{"formula": "HfZrSeS5", "sg": "No. 6", "xc": "Boltzmann equation in r²SCAN+rVV10", "off-diagonal fraction κOD/κL at 300 K (BTE, r2SCAN) [%]": 1.22, "lattice thermal conductivity anisotropy κ_max/κ_min at 300 K (dispersion-corrected r2SCAN)": 11.5, "minimum over directions of the lattice thermal conductivity κl at 300 K from r2SCAN Boltzmann transport [W m⁻¹ K⁻¹]": 1.46, "mean relative phonon linewidth at 300 K (dispersion-corrected r2SCAN) [%]": 1.3, "r2SCAN BTE lattice thermal conductivity at 300 K, averaged over x, y and z [W m⁻¹ K⁻¹]": 8.98}
{"formula": "CdZnS2", "sg": "No. 115", "xc": "Boltzmann equation in r²SCAN", "off-diagonal fraction κOD/κL at 300 K (BTE, r2SCAN) [%]": 0.43, "ratio of maximum to minimum directional lattice thermal conductivity at 300 K from the Boltzmann transport equation with the r2SCAN functional": 1.09, "minimum over directions of the lattice thermal conductivity κl at 300 K from r2SCAN Boltzmann transport [W m⁻¹ K⁻¹]": 13.31, "mean relative phonon linewidth at 300 K (BTE, r2SCAN) [%]": 1.11, "average κL (r2SCAN, 300 K) [W m⁻¹ K⁻¹]": 14.1}
{"formula": "CuAu-ordered InAlAs2", "sg": "No. 115", "xc": "Boltzmann equation in r²SCAN+rVV10", "off-diagonal fraction κOD/κL at 300 K (BTE, r2SCAN) [%]": 0.00, "ratio of maximum to minimum directional lattice thermal conductivity at 300 K from the Boltzmann transport equation with the r2SCAN functional": 1.34, "minimum over directions of the lattice thermal conductivity κl at 300 K from r2SCAN Boltzmann transport [W m⁻¹ K⁻¹]": 20.08, "mean relative phonon linewidth at 300 K (BTE, r2SCAN) [%]": 0.50, "r2SCAN BTE lattice thermal conductivity at 300 K, averaged over x, y and z [W m⁻¹ K⁻¹]": 24.70}
{"formula": "ZrSnSe4", "sg": "No. 44", "xc": "Boltzmann equation in r²SCAN+rVV10", "off-diagonal fraction κOD/κL at 300 K (BTE, r2SCAN) [%]": 3.00, "smallest principal value of the lattice thermal conductivity tensor at 300 K from r²SCAN with van der Waals interactions [W m⁻¹ K⁻¹]": 0.86, "mean relative phonon linewidth at 300 K (dispersion-corrected r2SCAN) [%]": 3.2}
{"formula": "Ho2C2Te", "sg": "No. 15", "xc": "Boltzmann equation in r²SCAN", "off-diagonal fraction κOD/κL at 300 K (BTE, r2SCAN) [%]": 5.65, "mean relative phonon linewidth at 300 K (BTE, r2SCAN) [%]": 2.67}
{"formula": "BaSr2O3", "sg": "No. 164", "xc": "Boltzmann equation in r²SCAN", "off-diagonal fraction κOD/κL at 300 K (BTE, r2SCAN) [%]": 6.23, "ratio of maximum to minimum directional lattice thermal conductivity at 300 K from the Boltzmann transport equation with the r2SCAN functional": 1.02, "smallest principal value of the lattice thermal conductivity tensor at 300 K calculated with the r²SCAN functional [W m⁻¹ K⁻¹]": 4.15, "mean relative phonon linewidth at 300 K (BTE, r2SCAN) [%]": 3.80, "r2SCAN BTE lattice thermal conductivity at 300 K, averaged over x, y and z [W m⁻¹ K⁻¹]": 4.21}
{"formula": "Ag2GaBS4", "sg": "No. 82", "xc": "Boltzmann equation in r²SCAN", "off-diagonal fraction κOD/κL at 300 K (BTE, r2SCAN) [%]": 15.00, "ratio of maximum to minimum directional lattice thermal conductivity at 300 K from the Boltzmann transport equation with the r2SCAN functional": 1.32, "minimum over directions of the lattice thermal conductivity κl at 300 K from r2SCAN Boltzmann transport [W m⁻¹ K⁻¹]": 0.77, "mean relative phonon linewidth at 300 K (BTE, r2SCAN) [%]": 3.60, "r2SCAN BTE lattice thermal conductivity at 300 K, averaged over x, y and z [W m⁻¹ K⁻¹]": 0.93}
{"formula": "HgZnSeS", "sg": "No. 160", "xc": "Boltzmann equation in r²SCAN+rVV10", "off-diagonal fraction κOD/κL at 300 K (BTE, r2SCAN) [%]": 5.10, "ratio of maximum to minimum directional lattice thermal conductivity at 300 K from the Boltzmann transport equation with the r2SCAN functional": 2.33, "minimum over directions of the lattice thermal conductivity κl at 300 K from r2SCAN Boltzmann transport [W m⁻¹ K⁻¹]": 0.87, "mean relative phonon linewidth at 300 K (BTE, r2SCAN) [%]": 5.34, "r2SCAN BTE lattice thermal conductivity at 300 K, averaged over x, y and z [W m⁻¹ K⁻¹]": 1.63}